First-principles data

Br1 Cl3 Cs4 (space group Pm-3m), neutral vacancy on the cesium sublattice (V_Cs) (next to 2 Br and 4 Cl), 32-atom cell by PBEsol (remark: doubtful) -> total magnetic moment per cell 0.998 μB
Ba2 La2 Ni1 O12 Te2 (space group R-3), neutral vacancy on the barium sublattice (V_Ba), 38-atom cell by PBEsol -> total magnetic moment per cell 2 μB, maximum site-projected spin moment 0.841 μB
hafnium zirconium oxide HfZr3O8 (space group Cm), neutral vacancy on the zirconium sublattice (V_Zr) (site 3 of 3), 36-atom cell by PBEsol -> total magnetic moment per cell 4 μB, maximum site-projected spin moment 0.724 μB
SiO2 (space group Pmma), neutral Si vacancy (site 1 of 2), 36-atom cell by r²SCAN -> total magnetic moment per cell 4 μB, maximum site-projected spin moment 0.833 μB
Ga3AlB3N7 (space group R3m), O substituting for N (site 7 of 7), 14.3% O by LDA (remark: doubtful: the moment doesn't fit the electron count, so bands are partly filled on this k-mesh) -> total magnetic moment per cell 0.678 μB, maximum site-projected spin moment 0.086 μB
Ag6 Ge1 O8 S1 (space group I41/amd), molybdenum at the silver position (Mo_Ag) (5-fold site), 1 in 12 by r2SCAN+D3(BJ)-ATM (remark: doubtful: the run may have ended in a false, metastable or unconverged electronic or spin state) -> total magnetic moment per cell 1 μB, maximum site-projected spin moment 0.523 μB
Ba2 O6 Se1 Sr1 (space group Fm-3m), phosphorus at the oxygen position (P_O), 1 in 24 by PBEsol -> total magnetic moment per cell 1 μB, maximum site-projected spin moment 0.286 μB
barium indium oxide Ba2In2O5 (space group P4/mmm), mercury at the indium position (Hg_In), 1 in 8 by TASK -> total magnetic moment per cell 1 μB, maximum site-projected spin moment 0.180 μB
cadmium zinc oxide CdZn3O4 (space group Pm), neutral vacancy on the zinc sublattice (V_Zn) (site 2 of 6), 32-atom cell by SOGGA (remark: doubtful: the moment doesn't fit the electron count, so bands are partly filled on this k-mesh) -> total magnetic moment per cell 1.633 μB, maximum site-projected spin moment 0.304 μB
aluminum vanadium oxide AlVO4 (space group F-43m), titanium at the vanadium position (Ti_V), 25% Ti by LDA (remark: doubtful) -> total magnetic moment per cell 0.000 μB, maximum site-projected spin moment 0.000 μB
magnesium yttrium zirconium oxide MgY2ZrO6 (space group P21/c), neutral vacancy on the magnesium sublattice (V_Mg), 40-atom cell by r²SCAN -> total magnetic moment per cell 2 μB, maximum site-projected spin moment 0.328 μB
B2 Ba2 Mg1 O6 (space group R-3m), chlorine at the oxygen position (Cl_O), 1 in 24 by PBEsol -> total magnetic moment per cell 1 μB, maximum site-projected spin moment 0.263 μB